Relaxed structures from a DFT study of the etch step (*O)2Si(OH)2 + HF(g) + MeOH(g) → (*O)2SiF(OH) + CH3OH(g) + H2O(g) (HF replacing OH, with MeOH as the proton's relay) on α-quartz SiO2(0001) with 9.7 geminal silanols per nm²

They can include metastable forms and reference structures, such as a clean host or a free molecule. Learned potentials proposed many of the starting structures, and made any amorphous part.

A slab (CFH33O85Si35), relaxed in r2SCAN+rVV10 with the first 56 atoms held:
155
Lattice="12.8783 0 0 -6.4392 11.153 0 0 0 27.5" pbc="T T F"
O 4.898 0.035 6
H 0.004 0.703 6.009
O 0.299 1.628 6
H 8.283 2.296 6.009
O 8.578 3.221 6
H 3.683 3.89 6.009
O 3.978 4.815 6
H -0.916 5.483 6.009
O -0.621 6.408 6
H 7.363 7.076 6.009
O 7.658 8.001 6
H 2.764 8.669 6.009
O 3.058 9.595 6
H -1.836 10.263 6.009
H 6.634 0.006 6.192
H 2.035 1.599 6.192
H 10.314 3.192 6.192
H 5.714 4.786 6.192
H 1.115 6.379 6.192
H -3.484 7.972 6.192
H 4.794 9.565 6.192
O 7.541 0.274 6.441
O 2.942 1.867 6.441
O -1.658 3.46 6.441
O 6.621 5.053 6.441
O 2.022 6.647 6.441
O -2.578 8.24 6.441
O 5.701 9.833 6.441
Si 4.106 0.968 7.098
Si -0.493 2.562 7.098
Si 7.786 4.155 7.098
Si 3.187 5.748 7.098
Si -1.413 7.341 7.098
Si 6.866 8.935 7.098
Si 2.267 10.528 7.098
O 9.677 0.513 7.697
O 5.077 2.107 7.697
O 0.478 3.7 7.697
O 8.757 5.293 7.697
O 4.157 6.887 7.697
O -0.442 8.48 7.697
O -5.042 10.073 7.697
O -0.869 1.538 8.291
O 7.41 3.131 8.291
O 2.81 4.724 8.291
O -1.789 6.317 8.291
O 6.49 7.911 8.291
O 1.891 9.504 8.291
O -2.709 11.097 8.291
Si 10.744 0.739 8.89
Si 6.144 2.333 8.89
Si 1.545 3.926 8.89
Si -3.054 5.519 8.89
Si 5.225 7.113 8.89
Si 0.625 8.706 8.89
Si -3.974 10.299 8.89
O 6.637 0.911 9.461
O 2.026 2.512 9.498
O 10.311 4.101 9.477
O 5.681 5.69 9.496
O 1.106 7.297 9.507
O -3.509 8.878 9.484
O 4.785 10.475 9.481
O 10.043 1.567 10.081
O 5.466 3.157 10.101
O 0.862 4.763 10.087
O 9.141 6.357 10.096
O 4.554 7.953 10.098
O -0.073 9.546 10.083
O -4.644 11.137 10.101
Si 1.739 1.478 10.707
Si 9.997 3.062 10.674
Si 5.405 4.652 10.705
Si 0.824 6.249 10.705
Si -3.776 7.853 10.704
Si 4.512 9.449 10.698
Si -0.101 11.045 10.676
O 4.89 0.159 11.335
O 8.525 3.296 11.289
O 0.271 1.688 11.35
O 3.943 4.832 11.37
O -0.639 6.449 11.359
O 7.666 8.082 11.406
O 3.056 9.663 11.367
O 7.462 0.112 11.812
O -1.778 3.264 11.834
O 6.532 4.89 11.842
O 1.952 6.456 11.848
O -2.623 8.095 11.813
O 5.652 9.697 11.818
O 2.855 1.706 11.861
Si 7.852 4.195 12.45
Si 4.181 1.04 12.49
Si -0.466 2.587 12.475
Si 3.24 5.741 12.509
Si -1.335 7.39 12.472
Si 6.93 9.01 12.515
Si 2.336 10.605 12.467
O 9.799 0.585 12.964
O 0.552 3.736 12.966
O 8.927 5.281 12.964
O 4.322 6.808 13.037
O -0.246 8.467 12.975
O 5.2 2.147 13.071
O -4.892 10.102 13.067
O 7.46 3.301 13.734
O 3.787 0.112 13.752
O -0.87 1.722 13.776
O 2.764 4.874 13.795
O -1.801 6.563 13.779
O 6.451 8.157 13.793
O 1.899 9.765 13.78
Si 10.728 0.861 14.272
Si 6.206 2.462 14.309
Si 1.432 4.088 14.27
Si -3.048 5.648 14.257
Si 5.243 7.216 14.309
Si 0.672 8.833 14.259
Si -3.885 10.375 14.302
O 6.873 1.172 15.019
O 1.839 2.719 15.035
O -2.306 4.417 14.994
O 6.063 6.011 15.013
O 1.419 7.597 14.983
O -3.155 9.105 14.985
O 4.904 10.717 14.971
H 6.485 0.277 15.095
H -3.572 8.226 15.136
H 10.187 3.528 15.157
O 0.567 5.093 15.231
H 5.705 5.122 15.228
H 7.941 6.373 15.24
H 0.993 6.726 15.153
H -1.233 9.486 15.211
H 4.488 9.857 15.155
H 1.434 0.904 15.256
H 8.903 1.616 15.313
O 9.851 1.823 15.276
H -0.384 4.883 15.286
O 8.902 6.556 15.255
H 3.331 7.858 15.281
O 4.285 8.059 15.329
O -0.284 9.703 15.27
O 5.481 3.445 15.383
O 1.774 0.021 15.497
H 2.47 2.79 15.783
H 4.83 3.099 16.026
H 2.504 0.183 16.959
F 3.579 2.643 17.012
H -1.507 11.025 17.162
H 3.343 1.651 17.418
O 3.02 0.497 17.753
H -2.551 9.773 17.886
C -2.254 10.818 17.931
H -1.844 11.046 18.912
